First-principles data

ωB97M-V//r²SCAN+rVV10 predicts that ZrCl4 adsorbed on β-Si3N4(0001) with 6.0 F and 6.0 NH per nm² (coverage 0.67 per nm², intact) (remark: not checked against measurements) has an adsorption energy (negative if bound) of -0.73 eV.
r²SCAN+rVV10 predicts that the etch step (*O)SiF3 + HF(g) + H2O(g) → *OH + H2O(g) + SiF4(g) (HF breaking the last Si-O back bond, with H2O as the proton's relay; once the site has reacted with 2 HF) on amorphous SiO2 with 4.1 OH per nm² (at a site where one Si atom starts bonded to F at 1.57, F at 1.57, F at 1.57, O at 1.59 Å, 1.45 nm² cell) (remark: not checked against measurements; one patch of a glass that a learned potential made; one site of one small amorphous model; the surface is metastable, as it has a lower form) has a co-adsorption energy of both molecules before reaction (negative if bound) of -1.55 eV, a reaction energy (from the separated reactants to the separated products) of -0.07 eV, a reaction energy (from the separated reactants to the separated products, at the best site found) of -0.13 eV, a reaction energy (from the separated reactants to the adsorbed products, before desorption) of -1.12 eV and a desorption energy of both gaseous products of 1.05 eV.
RPBE gives the asymmetric 52.2° grain boundary (3 -4 0)/(2 -11 10) (Σ75) in bcc Nb (remark: not checked against measurements; may depend on the cell's size) a grain boundary energy of 0.98 J/m².
transition-state theory on r²SCAN+rVV10 predicts that the reaction O-H* + MoO2Cl2 → O-MoO2Cl* + HCl at a full inhibitor layer of pyrrole (bound by pyrrole + OH* → C4H4N* + H2O; 2.7 per nm²), less one molecule per cell, on OH-terminated amorphous Al$_{2}$O$_{3}$ (7.2 OH nm⁻²) (A = 1.11 nm², P = 10 Pa) (remark: not checked against measurements; no saddle was found; one patch of a glass that a learned potential made; the products lie above the transition state; the slab has a lower form; with estimated vibrations) has a log10 of the reaction probability per collision (400 °C) of -1.0.
LAK on r²SCAN geometries gives an In atom (bonded to 5 O; 3.10 Å from the defect) at interstitial H (charge +1; as a hydroxyl; nearest metals Zn at 2.5 Å, Zn at 2.5 Å, In at 2.8 Å, In at 2.9 Å and In at 3.1 Å) in non-crystalline In-Zn oxide of metal composition In:Zn = 1:1 (remark: such values missed their lab check, which had only other elements; a learned potential made the glass) a quadrupole coupling C_Q of ¹¹⁵In of 240 MHz.
r²SCAN + T-matrix and Boltzmann transport gives N on P's site in zinc-blende BP [F-43m] (neutral, 1e20 defects/cm³) (remark: this method missed its lab check) a reduction of the lattice thermal conductivity at 300 K of 23 % and an added thermal resistivity at 300 K of 0.63 m K/kW.
HISS predicts that an O vacancy occupied by two H in amorphous In-Zn oxide with In:Zn = 1:2 (avg. over sites) (remark: a learned potential made the glass; not checked against measurements) has a transition level below conduction band (+2/0) of -0.41 eV and a transition level below conduction band (+2/0, after any downhill hop at each charge) of -0.39 eV.
r²SCAN ΔSCF gives an O atom (neighbours Ga at 1.86 Å (which has 4 O), Zn at 2.04 Å (5 O), In at 2.18 Å (6 O), In at 2.46 Å (6 O)) in amorphous In-Ga-Zn-O (In:Ga:Zn = 2:1:1) (pristine structure from quench run 7) (remark: not checked against measurements; a learned potential made the glass) a core-level O 1s binding-energy shift (relative to its element's mean in the defect-free film) of -0.34 eV.
B3LYP-D4/C-PCM with 12 explicit outer waters gives the aqueous [CrOF$_{4}$(H$_{2}$O)] complex (octahedral, S = 0) a mean bond length from Cr to F of 1.763 Å, a mean bond length from Cr to oxo of 1.533 Å, a mean bond length from Cr to water of 2.190 Å, a number of hydrogen bonds donated to the outer waters of 2 and a number of hydrogen bonds accepted from the outer waters of 2.
r²SCAN+rVV10 gives a Pca2_1 ZrO$_{2}$(001) ferroelectric capacitor with Ni-terminated NiSi$_{2}$(001) electrodes under short-circuit boundary conditions (8 cation planes thick, fluorite-type NiSi2 strained to fit the film, abrupt single-domain model, polarization counted from cubic fluorite, at the interface that the polarization points toward) (remark: not checked against measurements; the electrode is strained by up to 5.8%) an areal density of contacts from the film's O to the electrode's Ni of 7.5 per nm², a shortest length of contacts from the film's O to the electrode's Ni of 1.92 Å, a mean length of contacts from the film's O to the electrode's Ni of 1.92 Å, an areal density of contacts from the film's Zr to the electrode's Ni of 30.0 per nm², a shortest length of contacts from the film's Zr to the electrode's Ni of 2.93 Å and a mean length of contacts from the film's Zr to the electrode's Ni of 3.16 Å.
ωB97M-V//ωB97X-D3(BJ) gives gaseous FeF(CO) (name: carbonylfluoroiron) (remark: not checked against measurements) an adiabatic ionization energy of 7.81 eV.
one-shot HSE06 on r²SCAN+rVV10 orbitals and geometries gives a Pca2_1 HfO$_{2}$ (111) slab in vacuum (5 cation layers) (polar axis ∥ c, O→N substitution on the (+) face and H⁺ added on the (−) face, 1 each per cell (45 Å²)) (remark: not checked against measurements) a surface energy (mean of both faces, relative to the crystal and free NH3 and H2O at 0 K) of 1.5 J/m², an energy relative to the bulk monoclinic (P21/c) phase and free NH3 and H2O at 0 K of 481.4 meV per cation, an energy of the crystal that it was cut from relative to the bulk monoclinic (P21/c) phase of 71.9 meV per cation and an energy change from the bare film (per pair of charges put on the faces, taking up NH3 and giving off H2O, negative if favorable) of 0.583 eV.
r²SCAN+rVV10 gives one Pb atom on free-standing monolayer h-BN with a single B vacancy (where it lands) a Bader charge of Pb of 1.14 e, a Hirshfeld moment of Pb of 0.00 μB, a net spin moment of 1 μB and a shortest Pb-N distance of 2.19 Å.
r²SCAN on r²SCAN+rVV10 geometries predicts that a freestanding ZrO$_{2}$ membrane with (001) faces and 6 cation layers, derived from the monoclinic P21/c polymorph (biaxial strain ε = +3%, bare surfaces) (remark: not checked against measurements) has a surface energy (mean of both faces, relative to the equally strained crystal) of 1.6 J/m², an energy relative to the bulk monoclinic (P21/c) phase without strain of 540.1 meV per cation, an energy of the equally strained crystal that it was cut from relative to the bulk monoclinic (P21/c) phase without strain of 68.0 meV per cation and a magnitude of the difference between its faces' vacuum levels of 0.00 eV.
HSE06 ΔSCF on r²SCAN geometries predicts that a pair made of P on the Si site and B on the Ge site in zinc-blende SiGe (an ordered alloy, charge 0, atom: B with 1 P at 2.07 Å and 3 Si at 2.11 Å, part of the defect) (remark: such values missed their lab check, which had only other elements; one k-point can split like atoms by about 0.3 eV) has a core-level B 1s binding-energy shift (relative to B on Ge's site at charge -1) of 0.93 eV.
DFT (r2SCAN) predicts that Ni substituting for W at the Σ9 (114)[1-10] symmetric tilt grain boundary in bcc W (0.21 nm² of boundary per Ni atom, tensile test along the boundary normal at T = 0 K, in-plane lattice constants held fixed, 34-site bicrystal, shortest in-plane dimension 4.5 Å, boundary separation 13 Å, zero strain at the length of the solute-free bicrystal) has a distance between the W-W neighbours that the load stretches most (at the highest stress) of 3.87 Å, a radius of the largest void, to the nearest nucleus (at the highest stress) of 2.3 Å and a largest lateral slip between neighbouring atoms (at the highest stress) of 0.3 Å.
r²SCAN+rVV10 gives the etch step (*Si)2(*SiH)Si(OH) + HF(g) → (*Si)2SiF(OH) + *SiH2 (HF breaking the Si-Si dimer bond) on silicon (100)-(2×1) with a single hydrogen on each dimer atom (cell area 1.18 nm²) (remark: this method missed its lab check on barriers) an activation barrier (from the adsorbed state) of 1.59 eV, a transition-state energy (relative to the separated reactants) of 1.05 eV and a reverse barrier of 2.64 eV.
HSE06 on r²SCAN geometries gives an H atom (neighbours Ga at 1.60 Å (which has 3 O), Zn at 1.77 Å (3 O); nearest O at 2.76 and 2.77 Å) at an O vacancy holding one H (charge -1; as H on metal; the missing O was bonded to 1 Ga and 3 Zn; nearest metals Ga at 1.7 Å, Zn at 1.8 Å, Zn at 2.1 Å, Ga at 3.7 Å and In at 3.7 Å) in low-density amorphous InGaZnO$_{4}$ (4.75 g/cm³) (remark: such values missed their lab check, which had only other elements; a learned potential made the glass; it may ionize in a larger cell; metals trap two of the electrons, and in HSE06 such forms are almost never as stable as charge +1) a quadrupole coupling C_Q of ²H of 0.076 MHz and a field-gradient asymmetry η of 0.31.
LAK on r²SCAN geometries predicts that an O atom (bonded to 2 In and 1 Ga at 1.93 to 2.22 Å) in amorphous In-Ga-Zn oxide (In:Ga:Zn = 5:1:3) (defect-free, quenched sample 3) (remark: such values missed their lab check; a learned potential made the glass) has a quadrupole coupling C_Q of ¹⁷O of -3.25 MHz.
LAK with a full core hole on r²SCAN geometries predicts that an O atom (neighbours Ga at 1.91 Å (which has 5 O), In at 2.09 Å (5 O), In at 2.35 Å (6 O), In at 2.40 Å (6 O); 2.88 Å from the defect) at an O vacancy (charge +2; the missing O was bonded to 2 In and 1 Ga; nearest metals In at 2.1 Å, Ga at 2.4 Å, In at 2.8 Å, In at 3.1 Å and In at 3.5 Å) in non-crystalline In-Ga oxide of metal composition In:Ga = 3:1 (1 eV line broadening, absolute energy scale set by the measured peak of ZnO) (remark: such values missed their lab check; a learned potential made the glass; includes a lasting rearrangement of the glass) has an onset of the O K-edge absorption (where the cross-section reaches 0.25 Mb) of 531.66 eV, a centroid of the O K-edge absorption (over 528 to 548 eV) of 538.27 eV, a peak energy of the O K-edge absorption (1st of 5 peaks) of 533.4 eV, a peak energy of the O K-edge absorption (2nd of 5 peaks) of 535.1 eV, a peak energy of the O K-edge absorption (3rd of 5 peaks) of 538.6 eV and a peak energy of the O K-edge absorption (4th of 5 peaks) of 542.1 eV.
HSE06 ΔSCF predicts that a Si atom (bonded to 3 Si at 2.35 to 2.39 Å; 0.0 Å from the defect's centre; 0.3 Å into the Si from the interface) at a Si dangling bond (backed by three Si) (charge -1; 0.3 Å into the Si from the interface) in a stack of HfSiO$_{4}$/Si(001) (remark: atoms' shifts narrowly missed their lab check; one small model of the interface; the frozen core made Si's shifts 12% too large in test molecules) has a core-level Si 2p binding-energy shift (relative to the mean line inside the Si without the defect) of -1.42 eV.
r²SCAN+rVV10 on rescaled r²SCAN geometries predicts that the V_Si–H complex in orthorhombic IrSi (iridium monosilicide) [Pnma] (remark: not checked against measurements) has a log10 of the vacancies per host atom needed to trap half of the H (100 °C) of -15.7, a log10 of the vacancies per host atom needed to trap half of the H (400 °C) of -8.6 and a log10 of the vacancies per host atom needed to trap half of the H (800 °C) of -5.2.
rev-vdW-DF2 predicts that isolated Zr adatom on an unsupported 1T-ZrSe$_{2}$ monolayer (remark: a carrier spreads over the cell; such values missed their lab check) has a transition level above valence band (+2/+1) of -0.05 eV, a transition level below conduction band (+2/+1) of 0.51 eV and a transition level relative to the vacuum level (+2/+1) of -5.82 eV.
r²SCAN ΔSCF on r²SCAN+rVV10 geometries predicts that an F atom (bonded to W) of intact adsorbed WF6 on clean Mo(110) surface (0.89 nm⁻² coverage) (remark: not checked against measurements; partly dissociated, with a bond stretched by over 18%; at best metastable, as a reacted form is lower) has a core-level F 1s binding-energy shift (relative to F bonded to W in gaseous WF6, after adding the adsorbate-free surface's work function) of -5.36 eV, an initial-state part of the F 1s shift (relative to F bonded to W in gaseous WF6, after adding the adsorbate-free surface's work function) of -2.70 eV and a final-state (screening) part of the F 1s shift (relative to F bonded to W in gaseous WF6, after adding the adsorbate-free surface's work function) of -2.66 eV.
hybrid DFT (HSE06) predicts that H_Se in a penta-PdSe$_{2}$ single layer without substrate has a most stable charge with Fermi level in mid gap of 0.00 e, a highest stable charge of 1 e and a lowest stable charge of -1 e.
DFT (r2SCAN) predicts that a Zn atom (bonded to 4 O; to 5 O without the defect; 2.31 Å from the defect) at an O vacancy holding two H (charge +2; as one H on metal and a hydroxyl; the missing O was bonded to 1 In, 1 Ga and 2 Zn; nearest metals Ga at 1.7 Å, Zn at 2.1 Å, Zn at 2.3 Å, In at 2.8 Å and Ga at 3.5 Å) in amorphous In-Ga-Zn oxide (In:Ga:Zn = 1:3:2) (remark: not checked against measurements; a learned potential made the glass; without the cell's charged background, about 0.2 eV higher per unit of positive charge; with the core hole its sign may differ) has an initial-state Zn 1s binding-energy shift (relative to its element's mean in the defect-free film) of 0.50 eV and an initial-state Zn 1s binding-energy shift (relative to the same atom without the defect) of 0.59 eV.
PW6B95-D3(BJ)//ωB97X-D3(BJ) predicts that the pre-reaction complex of the gas-phase oxidative addition Ru(CO)$_{4}$ + CH$_{3}$OH → RuH(CH$_{3}$O)(CO)$_{4}$ (spin singlet) (remark: not checked against measurements) has an enthalpy at 298 K relative to the separated reactants of -25.5 kJ/mol.
r²SCAN+rVV10 gives the reaction C3H9OSi* + H2O → C3H10OSi + OH* at a full inhibitor layer of (dimethylamino)trimethylsilane (bound by SiMe3(NMe2) + H* → SiC3H9* + C2H7N; 2.7 per nm²) on amorphous MoO3 with 4.1 OH per nm² (a model of molybdenum's native oxide) (1.46 nm² cell) (remark: this method missed its lab check on layers' densities and losses; a higher saddle may lie on the way; one patch of a glass that a learned potential made) an activation barrier (from the adsorbed state) of 0.59 eV and a transition-state energy (relative to the separated reactants) of 0.15 eV.
ωB97X-D3(BJ) predicts that gaseous CoH2⁻ (triplet, anion of: cobalt dihydride) has a Co-H distance (center to ligand) of 1.639 Å and a H-Co-H angle of 180 degrees.
LAK gives interstitial Cl in a stack of amorphous Al2O3 between Mo(110) electrodes with 6.2 more O per nm² (2.2 Å from the electrode's outer plane at interface 1, 8.9×10¹³ per cm²) (remark: one site in one model; includes another atom's leaving its site; not checked against measurements) a formation energy at the electrode's Fermi level (against Cl2 molecules) of -1.04 eV.
HSE06-D3//r²SCAN+rVV10 gives F$_{2}$ on the fully Si–OH terminated 4H-SiC(0001) surface (intact molecule, surface coverage 1.02 nm^-2) (remark: not checked against measurements; an idealized termination; at best metastable, as a reacted form is lower in r2SCAN+rVV10) an adsorption energy (negative if bound) of -0.03 eV.
r²SCAN + Boltzmann transport gives hexagonal AlTi$_{2}$N [P6$_{3}$/mmc] (remark: this method missed its lab check) a phonon-limited resistivity at 295 K (along a) of 15.7 μΩ cm, a phonon-limited resistivity at 295 K (along c) of 23.8 μΩ cm and a phonon-limited resistivity at 295 K (averaged over directions) of 17.7 μΩ cm.